First-principles data

We ran r²SCAN on GeSi7C2 [R3m] (-3% (0001) biaxial strain) (remark: without LO-TO splitting) and found that its highest phonon wavenumber at q = 0 (without LO–TO splitting) is 760 cm-1.